Calculated properties

A neutral Ba vacancy (next to 2 Ba, 6 Ca and 4 Sr) in Ba3Sr3Ca8 (space group P-1) (28-atom cell, from the pure elements) was studied in SCAN+rVV10 (remark: doubtful: it includes the strain energy of another functional's geometry), where its defect formation energy equals 1.08 eV.
Within mBEEF, a neutral arsenic-on-phosphorus antisite in In4P2AsSb (space group P-4m2) (32-atom supercell, elemental reference states) (remark: doubtful: it includes the strain energy of another functional's geometry) is found to have a defect formation energy of -0.11 eV.
Within DFT-HSE06, a neutral fluorine-site vacancy in CsAgZrF6 (space group P312) (54-atom supercell, elemental reference states) (remark: doubtful: it includes the strain energy of another functional's geometry) is found to have a defect formation energy of 5.43 eV.
Within DFT-PBEsol, a neutral gallium self-interstitial in MgGa12 (space group Im-3) (magnesium-rich, 26 atoms/cell) is found to have a defect formation energy of 0.83 eV.
A neutral barium-site vacancy in BaMg3Ga2 (space group P-1) (36-atom supercell, elemental reference states) was studied in DFT-HSE06 (remark: doubtful: it includes the strain energy of another functional's geometry), where its defect formation energy equals 3.34 eV.
A neutral germanium-on-carbon antisite (site 7 of 7) in Sn2Si6C7Ge (space group R3m) (48-atom supercell, elemental reference states) was studied in DFT-PBEsol, where its defect formation energy equals 1.39 eV.
A neutral germanium-site vacancy (next to 2 Ge and 2 Si) in ordered Ge0.4Si0.6 (space group Imma) (germanium-rich, 50 atoms/cell) was studied in r2SCAN+rVV10, where its defect formation energy equals 3.45 eV.
A neutral Ga vacancy (9-fold site) in CoGa5 (space group I4/mcm) (24-atom cell, Co-rich) was studied in DFT-HSE06 (remark: doubtful: it includes the strain energy of another functional's geometry), where its defect formation energy equals 0.46 eV.
A neutral palladium-on-tantalum antisite in Ta2Pd9Te (space group P4/mmm) (24-atom supercell, elemental reference states) was studied in DFT-r2SCAN, where its defect formation energy equals 0.95 eV.
Within MACE-MPA-0 (machine-learned potential), a neutral zinc-site vacancy (site 1 of 2) in PdZn3 (space group I4/mmm) (zinc-rich, 36 atoms/cell) is found to have a defect formation energy of 0.79 eV.
Within DFT (LDA), a neutral interstitial hydrogen atom in BaSrGa2Al2 (space group P4mm) (24-atom supercell, elemental reference states) (remark: doubtful: it includes the strain energy of another functional's geometry) is found to have a defect formation energy of -0.59 eV.
A neutral carbon-site vacancy (next to 1 Si and 3 Ti) in Ti2Si3C5 (space group Imm2) (50-atom supercell, elemental reference states) was studied in DFT-HSE06 (remark: doubtful: it includes the strain energy of another functional's geometry), where its defect formation energy equals 2.20 eV.
A neutral gold-site vacancy in Ti5Au2Al (space group I4/mmm) (32-atom supercell, elemental reference states) was studied in r2SCAN+SOC (remark: doubtful: it includes the strain energy of another functional's geometry), where its defect formation energy equals 2.17 eV.
Within DFT-PBEsol, a neutral Ti vacancy in HfTiP (space group P31m) (27-atom cell, from the pure elements) is found to have a defect formation energy of 1.75 eV.
A neutral Pt vacancy (next to 3 Co, 4 Fe, 1 Ni and 4 Pt) in Fe3Co2Pt3Ni4 (space group Pm) (24-atom cell, from the pure elements) was studied in MACE-MPA-0 (machine-learned potential), where its defect formation energy equals 1.83 eV.
A neutral Cd-on-Te antisite in Cd7Se5Te2 (space group I-4m2) (28-atom cell, from the pure elements) was studied in vdW-DF2 (remark: doubtful: it includes the strain energy of another functional's geometry), where its defect formation energy equals 2.18 eV.
Within DFT-PBEsol, a neutral cadmium-on-sulfur antisite (site 1 of 4) in Cd4SnS4Se (space group R3m) (30-atom supercell, elemental reference states) (remark: doubtful: it relaxed to a cell whose proportions differ from the given one's by over 8%) is found to have a defect formation energy of 2.85 eV.
Within PET-OMAD-S (machine-learned potential), a neutral gallium-site vacancy in Hf6RuGa2 (space group P-62m) (27-atom supercell, elemental reference states) is found to have a defect formation energy of 3.08 eV.
Within DFT-PBEsol, a neutral As interstitial in Ba2ZnNAs (space group P21/m) (30-atom cell, from the pure elements) is found to have a defect formation energy of 1.44 eV.
A neutral phosphorus-site vacancy (5-fold site) in Sc3Rh7P4 (space group C2/m) (28-atom supercell, elemental reference states) was studied in DFT-PBEsol, where its defect formation energy equals 3.61 eV.
Within PBEsol+D3(BJ), a neutral lithium-site vacancy in Cs2Na3LiAs2 (space group Pm) (32-atom supercell, elemental reference states) (remark: doubtful: it includes the strain energy of another functional's geometry) is found to have a defect formation energy of 1.25 eV.
A neutral phosphorus-on-aluminum antisite (site 2 of 2) in InAl4P2As3 (space group I-4m2) (30-atom supercell, elemental reference states) was studied in DFT-PBEsol, where its defect formation energy equals 2.71 eV.
Within DFT (LDA), a neutral phosphorus-site vacancy (site 2 of 2) in Sc5ZrP6 (space group C2/m) (36-atom supercell, elemental reference states) (remark: doubtful: it includes the strain energy of another functional's geometry) is found to have a defect formation energy of 3.49 eV.
Within PET-OMat-S (machine-learned potential), a neutral nickel-on-gallium antisite (site 1 of 4) in Ce2NiGa10 (space group I4/mmm) (26-atom supercell, elemental reference states) is found to have a defect formation energy of -0.60 eV.